First-principles data

When interstitial O at the asymmetric 52.2° grain boundary (3 -4 0)/(2 -11 10) (Σ75) in CsCl-type NiAl (site ranked 17 of 141 from the most stable by a learned potential, 0.81 solute atoms per nm²) is calculated with PBEsol (remark: not checked against measurements; may depend on the cell's size), the segregation energy from its most stable site in bulk NiAl (negative if bound) is -1.28 eV.